Computed values

| crystal | space group | theory | ΔHf [eV atom⁻¹] |
|---|---|---|---|
| tetragonal Th2N2Te | I4/mmm | r2SCAN+rVV10 | -2.1 |
| cubic Laves phase SrPd2 | Fd-3m | r²SCAN | -0.7 |